DFT results

When an adatom of Al on free-standing monolayer 2H-MoS2 is calculated with r2SCAN+rVV10 (remark: depends on the cell's size; a carrier spreads over the cell; such values missed their lab check), the (+1/0) thermodynamic transition level above the valence band edge is 1.33 eV, the (+1/0) thermodynamic transition level below the conduction band edge is 0.43 eV and the charge-state transition energy E(+1/0) on the absolute vacuum scale is -4.83 eV.

When the gas-phase reaction ZrF3(OH) → ZrF3 + OH is calculated with PBE0-D3(BJ) (remark: not checked against measurements), the BDE at 298 K is 524.6 kJ/mol and the ΔS_rxn at 298 K and 1 bar is 144 J/(mol K).

When an O atom (bonded to C, and to Ti of the surface; O-C 1.18 Å, O-surface Ti 2.25 Å; one of 2 alike) of intact adsorbed tricarbonyl(1,3-cyclohexadiene)ruthenium on TiN(100) (clean surface) (adsorbed at an areal density of 0.86/nm²) is calculated with r2SCAN ΔSCF on r2SCAN+rVV10 geometries (remark: not checked against measurements), the core-level O 1s binding-energy shift (relative to O bonded to C in gaseous Ru(chd)(CO)3, after adding the adsorbate-free surface's work function) is -3.10 eV, the initial-state part of the O 1s shift (relative to O bonded to C in gaseous Ru(chd)(CO)3, after adding the adsorbate-free surface's work function) is -0.76 eV and the final-state (screening) part of the O 1s shift (relative to O bonded to C in gaseous Ru(chd)(CO)3, after adding the adsorbate-free surface's work function) is -2.34 eV.

We ran HSE06+rVV10 on r2SCAN+rVV10 geometries on one Ti atom on free-standing pristine monolayer h-BN, at 2% biaxial tension (remark: not checked against measurements; assumes that the spin changes freely) and found that its permeation barrier across the sheet, referenced to the landing site is 5.11 eV.

When a bilayer of WSSe (Se-W-S from the bottom) on WSe2 sliding from AbA BaB to AbA CbC stacking (stacking sequence read from the bottom up, capital letters denote anions, lattice-matched by strain) is calculated with rev-vdW-DF2 (remark: not checked against measurements), the lattice constant is 3.265 Å, the change in electrostatic potential difference across the slab (vacuum above minus vacuum below) is 7.2 mV and the 2D switchable OOP polarization (half the absolute change in dipole moment per area) is 0.032 pC/m.

When CO adsorbed on Rh(111) precovered with 4.0 I per nm² (1.01 nm² cell) is calculated with rev-vdW-DF2, the shortest adsorbate-to-substrate C–Rh bond distance is 2.04 Å and the C–O bond length in the adsorbate is 1.20 Å.

When centrosymmetric orthorhombic (Pbcn) HfO₂ with Y dopants on 3.12% and Nb dopants on 3.12% of the metal sites (zero stress, one Hf₃₀YNbO₆₄ special quasirandom structure (SQS)) is calculated with DFT (PBEsol) (remark: not checked against measurements), the relative energy (polar Pca2_1 phase = 0) is 60.6 meV per formula unit.

We ran r2SCAN+rVV10 on polar orthorhombic (Pca21) HfO₂ ((111) film, biaxial in-plane strain of +2%) (remark: not checked against measurements) and found that its calculated energy gap is 4.91 eV.

When the band of the C-C stretch of CH3 bonded to C (mixed with the N-C stretch of CH3 bonded to N; the higher in wavenumber of 2 such; one mode per cell) at the reacting site after the step O-H* + Hf(NEtMe)4 → O-Hf(NEtMe)3* + HNEtMe on Ge(100)-(2×1) surface made up of H–Ge–Ge–OH dimers with all OH groups on one side of the row (1.3 nm² supercell) is calculated with rev-vdW-DF2 (remark: the product may have lower forms), the ν̃_harm is 1019 cm⁻¹.

When the gas-phase dissociation Rh(EtCp)(CO) → Rh(EtCp) + CO is calculated with B2GP-PLYP-D3(BJ)//ωB97X-D3(BJ) (remark: not checked against measurements; a ground state's spin is unsure), the bond strength (BDE, 0 K) is 2.42 eV.

When the removal of one surface atom as SiF4(g) on SiO₂(0001) (α-quartz, 9.7 geminal silanols per nm² as prepared) after adsorption of HF to a coverage of 2.8 per nm² (surface unit cell of 1.44 nm²) is calculated with rev-vdW-DF2//r2SCAN+rVV10 (remark: not checked against measurements; an upper bound), the E_removal (easiest site found, any ligands from the surface) is 12.46 eV.

We ran r2SCAN+rVV10 on a freestanding (011)-oriented Hf₀.₅Zr₀.₅O₂ thin film 8 cation layers thick, cut from the ferroelectric orthorhombic Pca2_1 phase (polar axis c, Hf and Zr in alternate planes, at +3% biaxial strain, bare, faces named by its polarization as cut) (remark: not checked against measurements) and found that its energy of the bulk counterpart under the same strain above the strain-free bulk P21/c phase is 103.9 meV per cation.

We ran r2SCAN ΔSCF on r2SCAN+rVV10 geometries on a C atom (in C2H5; bonded to 3 H and C) of reacted GaEt3 (split into C4H10Ga (on Si) and C2H5 (on Si)) on bare Si(100), with buckled dimers (p(2×2)) (coverage 0.85 per nm²) (remark: its lab check passed, but had no case like this; other products may be lower) and found that its carbon 1s ionisation energy referred to the adsorbate-free surface's vacuum level after calibration against a single measured line is 289.78 eV.

When a shorted FeCAP made of (001)-oriented Pca21 Hf₀.₅Zr₀.₅O₂ and W(110) electrodes (8 cation planes thick, ordered alloy, bcc W strained to fit the film, abrupt single-domain model, polarization counted from cubic fluorite, with W in place of all the outermost cations and 1 O added for each outermost cation at its top interface, polarized toward the top interface) is calculated with r2SCAN+rVV10 (remark: not checked against measurements), the zero-field surface-normal polarization of the local structure at mid-thickness (cubic fluorite taken as P = 0) is 54.5 μC cm⁻², the electric displacement field (D) at the film midplane is 54.0 μC cm⁻², the perpendicular strain ε⊥ at the centre of the film, measured from bulk with the same in-plane lattice is -0.1 % and the bulk ⟨Δz⟩ (mean out-of-plane polar cation–anion offset) is 0.29 Å.

We ran LC-ωPBE-D3(BJ)/SMD//B3LYP-D4 on Y-O bond breaking by HF(aq) in Y₂O₃ modeled as an YCl₂(H₂O)-OY(OH)₂(H₂O) cluster (plus 3 explicit H2O, etchant conc. 1 M, route beginning with attachment of the incoming group to the metal) (remark: this method missed its lab check; the metal has fewer neighbors than in many solids, so may react far more easily than its film; the metal may hold too few waters; ωB97M-V's barriers on metals are below measured ones; forms with a further bridge, which can be much lower, were left out) and found that its effective activation Gibbs energy at 25 °C (maximum rise above the lowest preceding minimum, reactants included) is 41.2 kJ/mol and its base-10 logarithm of the per-bond Eyring rate in s⁻¹ at 25 °C and an etchant concentration of 1 mol L⁻¹ is 5.6.

When the perovskite compound BaZrO₃ (I4/mcm phase, no external stress, a ≤ b ≤ c in pseudocubic notation) is calculated with PBEsol on r2SCAN+rVV10 geometries (remark: not checked against measurements; its symmetry isn't settled), the mean Z*aa(Ba) is 2.74 e, the mean Born charge of barium in the b direction is 2.74 e, the mean Z*cc(Ba) is 2.76 e, the mean Z*aa(Zr) is 6.10 e, the mean Born charge of zirconium in the b direction is 6.10 e and the mean Z*cc(Zr) is 6.11 e.